- Ag4In3GaO8 (space group P-3m1, trigonal): PET-MAD-S 1.6 (machine-learned potential) (remark: without LO-TO splitting) highest optical phonon frequency at Γ 643 cm-1
- fluorite-type nickel disilicide, +3% [110] uniaxial strain, lateral dimensions fixed: r2SCAN meta-GGA (remark: without LO-TO splitting) highest optical phonon frequency at Γ 326 cm-1
- Ge7C (space group Amm2, orthorhombic), (001) plane strained biaxially by +0.8%: PET-MAD-S 1.6 (machine-learned potential) (remark: without LO-TO splitting) highest optical phonon frequency at Γ 539 cm-1
- L12 TiCo3 (space group Pm-3m), +0.75% biaxial strain in the (001) plane: MACE-MPA-0 (machine-learned potential) (remark: without LO-TO splitting) highest optical phonon frequency at Γ 281 cm-1
- Ca4TeSI2 (space group P2/m, monoclinic), lattice fixed to that of Ba4TeSI2: HSE06 hybrid DFT (remark: without LO-TO splitting) highest optical phonon frequency at Γ 187 cm-1
- Cs2CaH2F2 (space group I4/mmm, tetragonal): optB88-vdW (remark: without LO-TO splitting) highest optical phonon frequency at Γ 953 cm-1
- yttrium niobate (YNbO4) (space group P2/c, monoclinic), uniaxial strain ε = +2.4% along [100]: SOGGA (remark: without LO-TO splitting) highest optical phonon frequency at Γ 787 cm-1 [measured: unstrained YNbO4 (M fergusonite (monoclinic), C2/c): highest zone-centre phonon 832 cm⁻¹ (Raman-active modes only, Raman spectroscopy)]
- WAu3 (space group Pmmm): EAM (force field) (remark: doubtful: it relaxed to a cell whose proportions differ from the given one's by over 8%; without LO-TO splitting) highest optical phonon frequency at Γ 129 cm-1